Computed values

Calculations on the aqueous oxidation of the Si-Si bond of SiH3-SiH3 (a cluster model of silicon) by HO2⁻ (2 further explicit waters, etchant at 1 mol/L, multistep oxidation) with r²SCAN-D4/SMD//B3LYP-D4 (remark: this method missed its lab check; the change with temperature is unreliable) yield a decadic logarithm of the Eyring–Polanyi rate per bond in s⁻¹ at 80 °C with etchant at 1 mol dm⁻³ of 7.2.

Calculations on the aqueous cleavage of the Si-O bond of Si(NH2)(OH)2-OSiH3 (a cluster model of silicon oxynitride) by HO2⁻ (keeping its O-O bond) (microsolvated by 3 extra waters, 1 mol/L etchant, associative route) with r²SCAN-D4/SMD//B3LYP-D4 (remark: this method missed its lab check; the change with temperature is unreliable) yield a decadic logarithm of the Eyring–Polanyi rate per bond in s⁻¹ at 80 °C with etchant at 1 mol dm⁻³ of 6.2.

Calculations on OH⁻-mediated Ge–Si bond scission in the SiGe model cluster GeH(SiH<sub>3</sub>)F-SiH<sub>3</sub> in water (microsolvated by 3 extra waters, 1 mol/L etchant, associative route) with r²SCAN-D4/SMD//B3LYP-D4 (remark: this method missed its lab check; the change with temperature is unreliable; ωB97M-V's barriers for Ge and SiGe are far above those from measured etch rates) yield a decadic logarithm of the Eyring–Polanyi rate per bond in s⁻¹ at 80 °C with etchant at 1 mol dm⁻³ of -3.5.

Calculations on the aqueous cleavage of the Si-O bond of SiF3-OZr(OH)3 (a cluster model of a silicate of Zr) by water (3 further explicit waters, in pure water, associative path) with r²SCAN-D4/SMD//B3LYP-D4 (remark: this method missed its lab check; the change with temperature is unreliable; the metal has fewer neighbors than in many solids, so may react far more easily than its film; the metal may hold too few waters; forms with a further bridge, which can be much lower, were left out) yield a decadic logarithm of the Eyring–Polanyi rate per bond in s⁻¹ at 80 °C in neat water of 6.1 and a decadic logarithm of the Eyring–Polanyi rate per bond in s⁻¹ at 160 °C in neat water of 7.3.

Calculations on Ga–P bond cleavage in Ga(OH)<sub>2</sub>(H<sub>2</sub>O)-PH<sub>2</sub> (a cluster model of GaP) by H<sub>3</sub>PO<sub>4</sub> in aqueous solution (1 M etchant, no further explicit water, pathway beginning with the metal binding the incoming group) with LC-ωPBE-D3(BJ)/SMD//B3LYP-D4 (remark: this method missed its lab check; the change with temperature is unreliable; the metal has fewer neighbors than in many solids, so may react far more easily than its film; the metal may hold too few waters; ωB97M-V's barriers on metals are below measured ones) yield a decadic logarithm of the Eyring–Polanyi rate per bond in s⁻¹ at 80 °C with etchant at 1 mol dm⁻³ of 5.8 and a decadic logarithm of the Eyring–Polanyi rate per bond in s⁻¹ at 160 °C with etchant at 1 mol dm⁻³ of 7.1.

Calculations on H<sub>3</sub>O⁺-assisted cleavage of the Si–O bond by H<sub>3</sub>PO<sub>4</sub> in water for the Si(OH)<sub>3</sub>-OSiH<sub>3</sub> cluster model of SiO<sub>2</sub> (1 M pre-complexed etchant, +3 explicit H2O, associative route) with LC-ωPBE-D3(BJ)/SMD//B3LYP-D4 (remark: this method missed its lab check; the change with temperature is unreliable; a lower path may exist) yield a log10 of the per-bond transition state theory rate in s⁻¹ at 80 °C with 1 M preformed etchant complex of 0.2 and a log10 of the per-bond transition state theory rate in s⁻¹ at 160 °C with 1 M preformed etchant complex of 0.5.

Calculations on the aqueous-phase silicon–germanium bond oxidation of SiH(OH)<sub>2</sub>-GeH<sub>3</sub> (a model cluster for SiGe) with H<sub>2</sub>O<sub>2</sub> as the oxidant and F⁻ present (stepwise oxidation by 1 molar preassociated etchant with 3 added explicit waters) with PBE0-D3(BJ)/SMD//B3LYP-D4 (remark: this method missed its lab check; the change with temperature is unreliable; ωB97M-V's barriers for Ge and SiGe are far above those from measured etch rates) yield a log10 of the per-bond transition state theory rate in s⁻¹ at 80 °C with 1 M preformed etchant complex of 5.1.

With r²SCAN-D4/SMD//B3LYP-D4, we obtain for the aqueous cleavage of the Ga-O bond of GaF2(H2O)-OGa(OH)2(H2O) (a cluster model of Ga2O3) by H2O2 (keeping its O-O bond) (3 further explicit waters, etchant at 1 mol/L, a path on which the metal first binds the new group) (remark: this method missed its lab check; the change with temperature is unreliable; the metal has fewer neighbors than in many solids, so may react far more easily than its film; the metal may hold too few waters; ωB97M-V's barriers on metals are below measured ones; forms with a further bridge, which can be much lower, were left out) a decadic logarithm of the Eyring–Polanyi rate per bond in s⁻¹ at 80 °C with etchant at 1 mol dm⁻³ of 7.0.

Calculations on the splitting of the silicon model compound SiH(SiH<sub>3</sub>)<sub>2</sub>-SiH<sub>3</sub> at the Si-Si bond by the OH⁻ anion in water (microsolvated by 4 extra waters, 1 mol/L etchant, associative route) with ωB97M-V/C-PCM//B3LYP-D4 (remark: this method missed its lab check; the change with temperature is unreliable) yield a decadic logarithm of the Eyring–Polanyi rate per bond in s⁻¹ at 80 °C with etchant at 1 mol dm⁻³ of 3.4.

With LC-ωPBE-D3(BJ)/SMD//B3LYP-D4, we obtain for the aqueous cleavage of the Ti-O bond of Ti(OSiH3)2(OH)-OSiH3 (a cluster model of a silicate of Ti) by acid hydrolysis with H3O⁺ (3 further explicit waters, etchant at 1 mol/L, hydrolysis) (remark: this method missed its lab check; the change with temperature is unreliable; the metal has fewer neighbors than in many solids, so may react far more easily than its film; the metal may hold too few waters; ωB97M-V's barriers on metals are below measured ones; forms with a further bridge, which can be much lower, were left out) a decadic logarithm of the Eyring–Polanyi rate per bond in s⁻¹ at 80 °C with etchant at 1 mol dm⁻³ of 3.0 and a decadic logarithm of the Eyring–Polanyi rate per bond in s⁻¹ at 160 °C with etchant at 1 mol dm⁻³ of 2.7.

Calculations on the aqueous cleavage of the Hf-O bond of Hf(OH)3-OZr(OH)3 (a cluster model of doped or mixed HfO2) by acid hydrolysis with H3O⁺ (3 further explicit waters, etchant at 1 mol/L, hydrolysis) with ωB97M-V/C-PCM//B3LYP-D4 (remark: this method missed its lab check; the change with temperature is unreliable; a lower path may exist; the metal has fewer neighbors than in many solids, so may react far more easily than its film; the metal may hold too few waters; ωB97M-V's barriers on metals are below measured ones; forms with a further bridge, which can be much lower, were left out) yield a decadic logarithm of the Eyring–Polanyi rate per bond in s⁻¹ at 80 °C with etchant at 1 mol dm⁻³ of 1.3 and a decadic logarithm of the Eyring–Polanyi rate per bond in s⁻¹ at 160 °C with etchant at 1 mol dm⁻³ of 3.1.

With r²SCAN-D4/SMD//B3LYP-D4, we obtain for the scission by aqueous OH⁻ of the W–N bond in a WO<sub>2</sub>(OH)-NHWO<sub>2</sub>OH cluster modeling the oxidized surface of tungsten nitride (extra explicit H2O: 3, etchant: 1 mol/L, reaction type: hydrolysis) (remark: this method missed its lab check; the change with temperature is unreliable; the metal has fewer neighbors than in many solids, so may react far more easily than its film; the metal may hold too few waters; ωB97M-V's barriers on metals are below measured ones; forms with a further bridge, which can be much lower, were left out) a decadic logarithm of the Eyring–Polanyi rate per bond in s⁻¹ at 80 °C with etchant at 1 mol dm⁻³ of 11.4.